| formula | space group | functional | EPC constant λ calculated with SOC |
|---|---|---|---|
| Nb2Te2Se | P21/m | linear response in PBEsol, with spin-orbit coupling | 0.56 |
| Ga₄Ir₄Sr₃ | No. 217 | linear response in PBEsol, with spin-orbit coupling | 0.52 |
| LiSb₂Te₄ | No. 166 | linear response in PBEsol, with spin-orbit coupling | 0.47 |